Simulation summary

Ti3NiSi4 (Pm) (-1.5% uniaxial strain along [001]) was studied in r2SCAN, where its density of electronic states g(E) within roughly 0.2 eV on either side of the Fermi level equals 0.467 states/eV per atom. Within PBEsol, ZrSiC2 (R3m) (+2.25% uniaxial deformation along [0001]) is found to have a cell volume per atom of 13.3 Å3/atom. Within LDA, ordered Zr0.5Hf0.5S2 (Pmmn) is found to have a wavenumber of the lowest-lying optical phonon at the Brillouin zone centre (negative if imaginary) of -67.89 cm-1. A nanosheet of HfSnS2Se2 (uniaxially strained in-plane by -2%, normal to a shortest lattice vector) was studied in RPBE, where its calculated energy band gap equals 0.00 eV.